First-principles data

BaGe2As2 in P42mc, at 300 K; r2SCAN+rVV10; cubic forces at classical thermal displacements percent of harmonic: 19; four phonon percent of heat carrying phonons scattering: 6; tunnelling percent of conductivity: 8
orthorhombic YMnAlO5 in Pbam, #55, absolute temperature 300 K; r2SCAN+U; lattice thermal conductivity within one 100 nm grain (a): 6.1 W/(m K); lattice thermal conductivity within one 100 nm grain (b): 9.1 W/(m K); lattice thermal conductivity within one 100 nm grain (c): 9.4 W/(m K)
α-quartz silica in P3_221, #154, absolute temperature 600 K; DFT (r2SCAN); frequency below which heat is carried (50%): 140 cm-1; frequency below which heat is carried (90%): 464 cm-1
trigonal Sr2H3I in P-3m1, #164; DFT (r2SCAN); rms displacement along one axis at 298 K (Sr): 0.108 Å; rms displacement along one axis at 298 K (H): 0.181 Å; rms displacement along one axis at 298 K (I): 0.117 Å
orthorhombic TlAgS in Pnma, #62; r2SCAN + spin-orbit coupling (remark: The undoped crystal's own electrons and holes change the coefficient by 10 μV/K or more up to 10¹⁸ per cm³ at 600 K and up to 10¹⁹ at 900 K, and the second set's often at heavier doping and lower temperature too. Those values, of which some even have their sign reversed, hang on the gap, and on giving electrons and holes the same relaxation time. r2SCAN usually makes a gap too narrow. HSE06 gives these bands a gap of 0.98 eV); undoped conductivity over relaxation time (a, 300 K): 1.3e-05 ×10¹⁸ per Ω m s; undoped conductivity over relaxation time (a, 600 K): 0.0085 ×10¹⁸ per Ω m s; undoped conductivity over relaxation time (a, 900 K): 0.10 ×10¹⁸ per Ω m s; undoped conductivity over relaxation time (b, 300 K): 7.3e-05 ×10¹⁸ per Ω m s; undoped conductivity over relaxation time (b, 600 K): 0.042 ×10¹⁸ per Ω m s; undoped conductivity over relaxation time (b, 900 K): 0.45 ×10¹⁸ per Ω m s
BaTiN2 in P4/nmm, electrons; r2SCAN + spin-orbit coupling (remark: The undoped crystal's own electrons and holes change the coefficient by 10 μV/K or more up to 10¹⁸ per cm³ at 900 K, and the second set's often at heavier doping and lower temperature too. Those values hang on the gap, and on giving electrons and holes the same relaxation time. r2SCAN usually makes a gap too narrow. HSE06 gives these bands a gap of 1.74 eV); Seebeck coefficient at 300 K (doping 1e+18 per cm³): -457 μV/K; Seebeck coefficient at 300 K (doping 1e+19 per cm³): -259 μV/K; Seebeck coefficient at 300 K (doping 1e+20 per cm³): -76 μV/K
monoclinic Ag2Al2Te3Se in C2, #5; r2SCAN+rVV10 and r2SCAN; largest shear thickness coupling k2: 1.6 %; largest clamped film e31f: 0.18 C/m²; largest harvesting figure: 0.4 GPa
tetragonal Cd2OTe in I-42d, #122; HSE06 + spin-orbit coupling; undoped Seebeck coefficient with scattering by density of states (300 K): -614 μV/K; undoped Seebeck coefficient with scattering by density of states (600 K): -270 μV/K; undoped Seebeck coefficient with scattering by density of states (900 K): -168 μV/K
monoclinic La2O2(SeO3) in Pc, #7; DFT (r2SCAN); electronic permittivity: 3.67; ionic permittivity: 11.6; refractive index: 1.92; birefringence: 0.048; reflectance below the gap: 0.099; electronic polarisability: 15.2 Å³ per formula unit
tetragonal double perovskite Sr2GaSbO6; DFT (r2SCAN); vibrational free energy (50 K): 59 meV/atom; vibrational free energy (100 K): 58 meV/atom; vibrational free energy (200 K): 47 meV/atom; vibrational free energy (298 K): 28 meV/atom; vibrational free energy (600 K): -66 meV/atom; vibrational free energy (1000 K): -248 meV/atom
monoclinic SrMnOSe in P2_1/m, #11; r2SCAN and HSE06; strongest infrared line: 562 cm-1; strongest infrared line's intensity: 664 km/mol; total infrared intensity: 1560 km/mol; highest polar longitudinal frequency: 644 cm-1
orthorhombic Gd2WO6 in P2_12_12_1, #19; r2SCAN and HSE06 (remark: signs depend on the cell's orientation); piezoelectric strain coefficient (d14): 2.5 pC/N; piezoelectric strain coefficient (d25): 11.4 pC/N; piezoelectric strain coefficient (d36): -1.9 pC/N
orthorhombic Zn2SnGeN4 in Pmn2_1, #31; DFT (r2SCAN); rms displacement along one axis at 0 K (Zn): 0.040 Å; rms displacement along one axis at 0 K (Sn): 0.031 Å; rms displacement along one axis at 0 K (Ge): 0.033 Å; rms displacement along one axis at 0 K (N): 0.050 Å
cubic ZrTi7N8 in Fm-3m, #225, Ti 2p core level, reference: titanium, in space group 194; DFT (r2SCAN); binding energy from the Fermi level: 454.79 eV; binding energy shift: 0.99 eV; initial state part of the shift: 1.12 eV; screening part of the shift: -0.13 eV
triclinic BaCuPd2F8 in P-1, #2; r2SCAN and HSE06; highest polar longitudinal frequency: 613 cm-1
orthorhombic CdAsP in I2_12_12_1, #24; hybrid DFT (HSE06); electronic permittivity: 10.3; refractive index: 3.21; birefringence: 0.404; reflectance below the gap: 0.276; electronic polarisability: 12.9 Å³ per formula unit